r2SCAN run on SnGe4C in P21, monoclinic finished: direction-averaged hole mass mh (harmonic mean) = 0.163 m_e
PBE run on Cd4PTe2Br in Pmm2, orthorhombic (remark: doubtful: the gap is so narrow that the bands may be inverted) finished: direction-averaged hole mass mh (harmonic mean) = 0.329 m_e